Simulation summary

Q: What does mBEEF give for the neutral point defect O_i in RbAgPtF6 [P312, no. 149] (27-atom supercell, elemental reference states) (remark: doubtful: it includes the strain energy of another functional's geometry)?
A: The ΔE_f is 1.5 eV.

Q: What does r2SCAN give for the neutral point defect Sb_Ag in Fr3K2AgSb2 [R-3m, no. 166] (32-atom supercell, elemental reference states)?
A: The ΔE_f is 0.9 eV.

Task: estimate the SevenNet-0 (machine-learned potential) result for the neutral point defect Vac_Ni (site 3 of 5) in VNi14Ge [P4/mmm, no. 123] (32-atom supercell, elemental reference states).
Answer: ΔE_f 1.2 eV

Q: What does r2SCAN+D3(BJ)-ATM give for a neutral In vacancy (site 5 of 5) in In5GaP5Sb [Pmm2] (24-atom cell, from the pure elements)?
A: The ΔE_f is 4.6 eV.

Task: estimate the r2SCAN+D4 result for the neutral point defect H_i in InAl2N3 [Imm2, no. 44] (54-atom supercell, elemental reference states).
Answer: ΔE_f 2.0 eV

Q: What does HSE06 give for the neutral point defect V_O (next to 2 Pd) in Ra2PdO3 [Immm, no. 71] (30-atom supercell, elemental reference states) (remark: doubtful: it includes the strain energy of another functional's geometry)?
A: The ΔE_f is 3.3 eV.

Q: What does HSE06 give for the neutral point defect V_In (site 2 of 8) in In8N5P3 [Pm, no. 6] (32-atom supercell, elemental reference states) (remark: doubtful: it includes the strain energy of another functional's geometry)?
A: The ΔE_f is 3.3 eV.

Q: What does r2SCAN give for a neutral As-on-Al antisite (next to 4 As) in In5Al2As6Sb [Cm] (28-atom cell, from the pure elements)?
A: The ΔE_f is 2.4 eV.

Task: estimate the MS-B86bl result for the neutral point defect V_Se in Pb4SSeTe2 [R-3m, no. 166] (32-atom supercell, elemental reference states) (remark: doubtful: it includes the strain energy of another functional's geometry).
Answer: ΔE_f 2.2 eV

Q: What does GAM give for the neutral point defect In_Ga (site 1 of 2) in InGa2AlP4 [I-4, no. 82] (40-atom supercell, elemental reference states) (remark: doubtful: it includes the strain energy of another functional's geometry)?
A: The ΔE_f is 0.8 eV.

Q: What does LDA give for the neutral point defect Ge_i in CaCoNiGe2 [I-4m2, no. 119] (25-atom supercell, elemental reference states) (remark: doubtful: it includes the strain energy of another functional's geometry)?
A: The ΔE_f is 2.2 eV.

Task: estimate the r2SCAN+D3(BJ) result for a neutral Cu interstitial in Ba2Sc2O5 [Ima2] (36-atom cell, from the pure elements).
Answer: ΔE_f 3.0 eV

Q: What does rVV10 give for the neutral point defect V_In (site 2 of 2) in CaIn2PbBr6 [R3, no. 146] (30-atom supercell, elemental reference states) (remark: doubtful: it includes the strain energy of another functional's geometry)?
A: The ΔE_f is 1.8 eV.

Task: estimate the r2SCAN result for the neutral point defect Sc_Pd (10-fold site) in ScPdSn [P-62c, no. 190] (36-atom supercell, elemental reference states) (remark: doubtful).
Answer: ΔE_f 2.8 eV

Q: What does HSE06 give for the neutral point defect Vac_V in Y2VIr3 [R-3m, no. 166] (24-atom supercell, elemental reference states) (remark: doubtful: it includes the strain energy of another functional's geometry)?
A: The ΔE_f is 2.4 eV.

Q: What does MACE-MPA-0 (machine-learned potential) give for the neutral point defect V_O in Sc3SnO [Pm-3m, no. 221] (35-atom supercell, elemental reference states)?
A: The ΔE_f is 6.3 eV.